formula  space group  case  functional  remark  result
Cu2ClBr  P3m1  +1.6% biaxial strain in the (0001) plane, other dimensions held  DFT (PBE)  -  ⟨dNN⟩ 2.417 angstrom; minimum distance from Cu to its nearest neighbors 2.358 angstrom; distance from Cu to its farthest first-shell neighbor 2.516 angstrom
TiVO4  Cmmm  -3% uniaxial strain along [001], other dimensions held  DFT (PBE)  -  ⟨dNN⟩ 1.911 angstrom; minimum distance from O to its nearest neighbors 1.901 angstrom; distance from O to its farthest first-shell neighbor 2.010 angstrom
tetragonal AgIn4  I4/mmm, #139  constrained to the CuIn4 lattice  r2SCAN meta-GGA  -  ⟨dNN⟩ 3.045 angstrom; average Ag-site bond length (12 nearest neighbors) 3.036 angstrom
monoclinic Zn3As2O8  C2/c, #15  constrained to the Zn3P2O8 lattice  DFT (PBE)  -  ⟨dNN⟩ 1.767 angstrom; average As-site bond length (4 nearest neighbors) 1.726 angstrom
orthorhombic Pd2GeSi  Pmn21, #31  +1.5% equibiaxial strain in (001), other strain components zero  r2SCAN meta-GGA  -  ⟨dNN⟩ 2.487 angstrom; minimum distance from Ge to its nearest neighbors 2.530 angstrom; distance from Ge to its farthest first-shell neighbor 2.931 angstrom
wurtzite SiGe  -  +2.4% [11-20] uniaxial strain, lateral dimensions fixed  DFT (PBEsol)  -  ⟨dNN⟩ 2.404 angstrom; minimum distance from Si to its nearest neighbors 2.404 angstrom; distance from Si to its farthest first-shell neighbor 2.421 angstrom
trigonal Ba2MgF6  P-3m1, #164  constrained to the Pb2MgF6 lattice  DFT (PBE)  -  ⟨dNN⟩ 2.322 angstrom; average Ba-site bond length (8 nearest neighbors) 2.595 angstrom
rhombohedral KBiO2  R-3m, #166  constrained to the RbBiO2 lattice  DFT (PBE)  -  ⟨dNN⟩ 2.588 angstrom; average K-site bond length (6 nearest neighbors) 2.908 angstrom
cubic TiGe  F-43m, #216  constrained to the SnGe lattice  DFT (PBE)  -  ⟨dNN⟩ 2.687 angstrom; average Ti-site bond length (4 nearest neighbors) 2.687 angstrom
rhombohedral WSe2  R3m, #160  constrained to the WS2 lattice  rev-vdW-DF2  -  ⟨dNN⟩ 2.510 angstrom; average Se-site bond length (3 nearest neighbors) 2.511 angstrom
LiGaVS4  Imma  +3% biaxial strain in the (100) plane, other dimensions held  DFT (PBEsol)  -  ⟨dNN⟩ 2.405 angstrom; minimum distance from S to its nearest neighbors 2.386 angstrom; distance from S to its farthest first-shell neighbor 2.581 angstrom
PtAl  P4/mmm  on the lattice of PtFe  DFT (PBE)  -  ⟨dNN⟩ 2.655 angstrom; average Al-site bond length (10 nearest neighbors) 2.673 angstrom
tetragonal Cs2Sn2Cl3Br3  P4mm, #99  +1.6% [100] uniaxial strain, lateral dimensions fixed  DFT (PBE)  -  ⟨dNN⟩ 3.077 angstrom; minimum distance from Sn to its nearest neighbors 2.688 angstrom; distance from Sn to its farthest first-shell neighbor 3.032 angstrom
tetragonal Sn2Cd3Se4Te  I4mm, #107  constrained to the Sn2Ge3Se4Te lattice  DFT-LDA  -  ⟨dNN⟩ 2.810 angstrom; average Cd-site bond length (6 nearest neighbors) 2.873 angstrom
half-Heusler TiCoAs  F-43m  +4.5% shear strain between [001] and [110]  DFT (PBEsol)  -  ⟨dNN⟩ 2.357 angstrom; minimum distance from Ti to its nearest neighbors 2.352 angstrom; distance from Ti to its farthest first-shell neighbor 2.444 angstrom
cinnabar-type HgSe  -  under biaxial strain of +2.25% in the (0001) plane  PBE+D3(BJ)  doubtful  ⟨dNN⟩ 2.545 angstrom; minimum distance from Hg to its nearest neighbors 2.545 angstrom; distance from Hg to its farthest first-shell neighbor 2.545 angstrom; out-of-plane strain normal to (0001) -1.746 %
trigonal Mo2SeTe3  P3m1, #156  +2% [0001] uniaxial strain, lateral dimensions fixed  rVV10  -  ⟨dNN⟩ 2.707 angstrom; minimum distance from Se to its nearest neighbors 2.604 angstrom; distance from Se to its farthest first-shell neighbor 2.604 angstrom
tetragonal Cu4SbAs  P4mm, #99  +2% [100] uniaxial strain, lateral dimensions fixed  DFT (PBEsol)  -  ⟨dNN⟩ 2.516 angstrom; minimum distance from As to its nearest neighbors 2.537 angstrom; distance from As to its farthest first-shell neighbor 2.764 angstrom
Hf2TiN3  P-3m1  +4.5% biaxial strain in the (0001) plane, other dimensions held  DFT (PBE)  -  ⟨dNN⟩ 2.278 angstrom; minimum distance from N to its nearest neighbors 2.262 angstrom; distance from N to its farthest first-shell neighbor 2.342 angstrom
MoReSe4  -  sheet, +0.75% biaxial strain in its plane  DFT (PBEsol)  -  ⟨dNN⟩ 2.506 angstrom; out-of-plane distance between the outermost atoms 3.560 angstrom; minimum distance from Se to its nearest neighbors 2.487 angstrom; distance from Se to its farthest first-shell neighbor 2.583 angstrom
ZrS2  -  nanosheet, uniaxial strain of +0.75% parallel to the shortest primitive vector  DFT-LDA  -  ⟨dNN⟩ 2.526 angstrom; out-of-plane distance between the outermost atoms 2.870 angstrom; minimum distance from Zr to its nearest neighbors 2.526 angstrom; distance from Zr to its farthest first-shell neighbor 2.532 angstrom; lateral strain ε_lat (in-plane) -0.144 %
Sb2S3  -  nanosheet, +1.5% equibiaxial in-plane strain  DFT (PBEsol)  -  ⟨dNN⟩ 2.508 angstrom; out-of-plane distance between the outermost atoms 4.813 angstrom; minimum distance from Sb to its nearest neighbors 2.431 angstrom; distance from Sb to its farthest first-shell neighbor 2.901 angstrom
SnBiSbTe4  -  nanosheet, +1% equibiaxial in-plane strain  DFT (PBEsol)  -  ⟨dNN⟩ 3.045 angstrom; out-of-plane distance between the outermost atoms 11.01 angstrom; minimum distance from Sb to its nearest neighbors 2.956 angstrom; distance from Sb to its farthest first-shell neighbor 3.210 angstrom
monoclinic FePtNi2  P2/m, #10  +2.25% equibiaxial strain in (010), other strain components zero  DFT (PBEsol)  -  ⟨dNN⟩ 2.525 angstrom; minimum distance from Ni to its nearest neighbors 2.480 angstrom; distance from Ni to its farthest first-shell neighbor 2.716 angstrom